Simulation summary

Ti3GeO8 (space group #65) was studied in r2SCANh (remark: without LO-TO splitting), where its highest phonon wavenumber at q = 0 (without LO–TO splitting) equals 836 1/cm.
ZnMg8N6 (space group #193) was studied in Boltzmann equation in r2SCAN, where its fraction of the phonon thermal conductivity carried by interband tunneling at 300 K (r2SCAN BTE) equals 10.83 %, its ratio of maximum to minimum directional lattice thermal conductivity at 300 K from the Boltzmann transport equation with the r2SCAN functional equals 1.42, its smallest eigenvalue of the κL tensor at 300 K (r2SCAN-BTE) equals 5.95 W m-1 K-1, its mean phonon Γ/ω at 300 K (r2SCAN BTE) equals 2.73 % and its κl,avg (300 K, phonon BTE, r2SCAN) equals 6.77 W m-1 K-1.
Cd4CaO5 (space group #187) was studied in DD-r2SCANH with spin-orbit coupling, where its energy by which the lowest direct gap exceeds the band gap with the DD-r2SCANH functional equals 0.39 eV.
Within HSE06 hybrid DFT, Ag2BaGeS4 (space group #121) is found to have a total (electronic + ionic) dielectric constant of 11.
Within r2SCAN meta-GGA, Li2ZnSiS4 (space group Pc) is found to have a volumetric mass density of 2.52 g/cc, an E_hull (compound itself excluded from the hull) of -26 meV per atom and an atomisation energy per atom of 3.82 eV per atom.
Within r2SCAN meta-GGA, CuZn3InS5 (space group P1) is found to have a phonon thermal conductivity κph in the direction where it is highest, from the Boltzmann equation with r2SCAN at 300 K of 12.93 W m-1 K-1.
Within Meep, on r2SCAN with the gap of HSE06, BiMnSrF (space group #129) (gap: HSE06) is found to have a reticle-induced offset in best focus between two pitches of 11.9 nm and a dense-line contrast of the mask of 93.0 %.
Within MPB, on r2SCAN with the gap of HSE06, GaCuSiSe4 (space group #82) is found to have a minimum pitch between two waveguides at 1550 nm of 1439 nm.
Within r2SCAN meta-GGA, Be3Co4V (space group #166) is found to have a shear elastic modulus of 130 GPa and an E-modulus of 322 GPa.
Ti5Al2N3 (space group #166) was studied in r2SCAN meta-GGA, where its superconducting gap variation across the Fermi surface (r2SCAN, SOC-corrected where applicable) equals 153 %, its intrinsic London penetration depth from r²SCAN, with any correction for spin-orbit coupling equals 81 nm, its r2SCAN superconducting coherence length in the clean limit, including any spin-orbit correction equals 220 nm, its electron–phonon coupling constant times mean square phonon energy (r2SCAN, including any spin–orbit correction) equals 902 meV² and its α²F-weighted log-average phonon energy from r2SCAN, including any correction for SOC equals 37.7 meV.
HfZnN2 (space group #156) (start: r²SCAN) was studied in GW (G₀W₀@r2SCAN), where its calculated band gap equals 3.4 eV.
AlSm3S6 (space group #36) was studied in r2SCAN meta-GGA, where its largest e33 over all crystal orientations equals 0.08 C/m2, its maximum longitudinal piezoelectric strain coefficient equals 1.5 pC/N, its maximum longitudinal piezoelectric voltage coefficient equals 12.9 mV m/N, its maximum shear-mode piezoelectric charge coefficient equals 3.7 pC/N, its hydrostatic piezoelectric coefficient dh equals 1.3 pC/N and its largest squared coupling factor of the longitudinal thickness mode equals 0.1 %.